Sc4CuZn2Al (R-3m) by r²SCAN → nearest neighbours (Sc–Cu) 2.76 Å, nearest neighbours (Sc–Zn) 2.82 Å, nearest neighbours (Sc–Al) 2.92 Å
CrPt2Cu (I4/mmm, #139) by r²SCAN → nearest neighbours (Cr–Pt) 2.68 Å, nearest neighbours (Pt–Cu) 2.68 Å
TiP2S6 (P42/m) by r²SCAN → nearest neighbours (P–S) 2.02 Å, nearest neighbours (Ti–S) 2.48 Å
Sc4CNS2 (P2/m, #10) by r²SCAN → nearest neighbours (Sc–C) 2.30 Å, nearest neighbours (Sc–N) 2.31 Å, nearest neighbours (Sc–S) 2.60 Å
CaCu2BS4 (I-42m, #121) by r²SCAN → nearest neighbours (B–S) 1.92 Å, nearest neighbours (Cu–S) 2.32 Å, nearest neighbours (Ca–S) 2.88 Å
Ti6PtSb2 (P-62m, #189) by r²SCAN → nearest neighbours (Ti–Pt) 2.55 Å, nearest neighbours (Ti–Sb) 2.79 Å
TaFe4Rh (F-43m, #216) by r²SCAN → nearest neighbours (Fe–Fe) 2.39 Å, nearest neighbours (Fe–Rh) 2.81 Å, nearest neighbours (Ta–Fe) 2.81 Å
C21H19P (P1, #1) by r²SCAN+rVV10 → nearest neighbours (C–H) 1.08 Å, nearest neighbours (C–C) 1.35 Å, nearest neighbours (C–P) 1.81 Å
Sr3Zn3Al2 (Cmcm, #63) by r²SCAN → nearest neighbours (Zn–Al) 2.61 Å, nearest neighbours (Sr–Zn) 3.23 Å
KCuMoCl6 (C2/c, #15) by r²SCAN+U+rVV10 → nearest neighbours (Cu–Cl) 2.32 Å, nearest neighbours (Mo–Cl) 2.43 Å, nearest neighbours (K–Cl) 3.06 Å
Li2ScAlS4 (Imma, #74) by r²SCAN → nearest neighbours (Al–S) 2.45 Å, nearest neighbours (Sc–S) 2.56 Å, nearest neighbours (Li–S) 2.57 Å
Ca2Cu3AuGa4 (P-4m2, #115) by r²SCAN → nearest neighbours (Cu–Ga) 2.40 Å, nearest neighbours (Au–Ga) 2.53 Å, nearest neighbours (Ca–Ga) 3.19 Å
KTl3Th2Te6 (C2/m) by r²SCAN+rVV10 → nearest neighbours (Th–Te) 2.97 Å, nearest neighbours (Tl–Te) 3.34 Å, nearest neighbours (K–Te) 3.39 Å
Y3RhPt8 (R3m, #160) by r²SCAN → nearest neighbours (Pt–Pt) 2.65 Å, nearest neighbours (Rh–Pt) 2.86 Å, nearest neighbours (Y–Pt) 2.95 Å
Ca3Mg2In4 (C2/m, #12) by r²SCAN → nearest neighbours (Mg–In) 2.90 Å, nearest neighbours (Ca–In) 3.23 Å
ZrNbMo (I4mm, #107) by r²SCAN → nearest neighbours (Nb–Mo) 2.72 Å, nearest neighbours (Zr–Mo) 2.92 Å